Simulation summary

## NaIrAsO6 (P-31c)
r²SCAN results
sizes of spin moments (with spin-orbit coupling, Ir): 0.93 μB
sizes of spin moments (with spin-orbit coupling, O): 0.16 μB

## BCCoPu (#129)
r²SCAN results
sizes of spin moments (with spin-orbit coupling, Pu): 3.61 μB
net spin moment (with spin-orbit coupling): 3.92 μB per formula unit

## PPtTi (#62)
r²SCAN results
sizes of spin moments (with spin-orbit coupling, Ti): 0.57 μB

## Ra2Cu2PuSe5 (C2/m)
r²SCAN+rVV10 results
sizes of spin moments (with spin-orbit coupling, Pu): 4.16 μB

## AuCeGeH (#129)
r²SCAN results
sizes of spin moments (with spin-orbit coupling, Ce): 0.81 μB

## AgNiPt2 (#123)
r²SCAN results
sizes of spin moments (with spin-orbit coupling, Ni): 1.07 μB
sizes of spin moments (with spin-orbit coupling, Pt): 0.28 μB
net spin moment (with spin-orbit coupling): 1.55 μB per formula unit

## F6H2LiPu (#14)
r²SCAN results
sizes of spin moments (with spin-orbit coupling, Pu): 4.26 μB
net spin moment (with spin-orbit coupling): 4.86 μB per formula unit

## O6PtSr2Zn (#12)
r²SCAN results
sizes of spin moments (with spin-orbit coupling, Pt): 0.46 μB
sizes of spin moments (with spin-orbit coupling, O): 0.14 μB
net spin moment (with spin-orbit coupling): 1.54 μB per formula unit

## Co6PtRh (#123)
r²SCAN results
sizes of spin moments (with spin-orbit coupling, Co): 2.11 μB
sizes of spin moments (with spin-orbit coupling, Rh): 0.82 μB
sizes of spin moments (with spin-orbit coupling, Pt): 0.37 μB
net spin moment (with spin-orbit coupling): 13.18 μB per formula unit

## Co4Hf5Pt (#123)
r²SCAN results
sizes of spin moments (with spin-orbit coupling, Hf): 0.15 μB

## Br4IInMn (#12)
r²SCAN+U+rVV10 results
sizes of spin moments (with spin-orbit coupling, Mn): 4.46 μB

## MnTa6W5 (#71)
r²SCAN results
sizes of spin moments (with spin-orbit coupling, Mn): 2.86 μB